According to PET-OMAD-S (machine-learned potential), neutral H in an interstitial position in tetragonal AuHf2 (space group I4/mmm, #139) (under -0.75% of biaxial strain in the (001) plane, 27-atom cell, Hf-rich) has a formation enthalpy of -0.58 eV.
According to DFT (r2SCAN), a neutral In-on-Ga antisite defect in trigonal ordered In0.5Ga0.5As (space group P3m1, #156) (36-atom cell, from the pure elements) (remark: doubtful: it includes the strain energy of another functional's geometry) has a formation enthalpy of 0.04 eV.
According to DFT (PBEsol), the neutral N vacancy (site 2 of 3) in rhombohedral ordered Hf0.2Ti0.8N (space group R-3m, #166) (40-atom cell, from the pure elements) has a formation enthalpy of 2.88 eV.
According to PET-OMAD-S (machine-learned potential), the neutral Se vacancy (site 5 of 5) in trigonal SSe5Sn3 (space group P3m1, #156) (36-atom cell, from the pure elements) (remark: doubtful: it includes the strain energy of another functional's geometry) has a formation enthalpy of 1.21 eV.
At the DFT (PBE) level, the neutral Ge vacancy in β-germanium nitride (28-atom cell, Ge-rich) (remark: doubtful: it includes the strain energy of another functional's geometry) shows a formation enthalpy of 8.03 eV.
According to DFT (PBE), a neutral Ti vacancy (site 3 of 3) in HfW2Ti5C8 (space group C2/m) (32-atom cell, from the pure elements) has a formation enthalpy of 7.86 eV.
At the DFT (PBE) level, a neutral N vacancy in willemite-II Si3N4 (space group I-43d) (28-atom cell, N-rich) shows a formation enthalpy of 5.17 eV.
At the DFT (LDA) level, neutral H in an interstitial position in trigonal SSeTe2W2 (space group P3m1, #156) (24-atom cell, from the pure elements) (remark: doubtful: it includes the strain energy of another functional's geometry) shows a formation enthalpy of 0.57 eV.
At the DFT (PBE) level, the neutral Mg vacancy (next to 3 Ge and 9 Mg) in rhombohedral GeMg5 (space group R32, #155) (24-atom cell, Mg-rich) (remark: doubtful) shows a formation enthalpy of 0.32 eV.
According to r2SCAN+rVV10, the neutral Te vacancy in trigonal NbS3TeW (space group P3m1, #156) (24-atom cell, from the pure elements) has a formation enthalpy of 0.85 eV.
At the DFT (PBE) level, the neutral O vacancy in body-centered tetragonal zinc oxide (32-atom cell, Zn-rich) shows a formation enthalpy of 0.88 eV.
According to PET-OMat-S (machine-learned potential), the neutral C vacancy (next to 5 Hf and 1 Zr) in monoclinic C2Hf3N3Zr2 (space group Cm, #8) (30-atom cell, from the pure elements) has a formation enthalpy of 2.06 eV.
At the DFT (PBE) level, the neutral N vacancy in tetragonal CN2Nb2V (space group I4/mmm, #139) (30-atom cell, from the pure elements) shows a formation enthalpy of 1.53 eV.
At the DFT (r2SCAN) level, neutral N in an interstitial position in cubic niobium carbide (54-atom cell, C-rich) (remark: doubtful) shows a formation enthalpy of 3.31 eV.
At the DFT (r2SCAN) level, neutral B in an interstitial position in rhombohedral antimony (space group R-3m, #166) (32-atom cell, from the pure elements) (remark: doubtful: it includes the strain energy of another functional's geometry) shows a formation enthalpy of 2.87 eV.
According to DFT (LDA), the neutral C vacancy in trigonal CGe3Si2 (space group P3m1, #156) (24-atom cell, from the pure elements) has a formation enthalpy of -1.90 eV.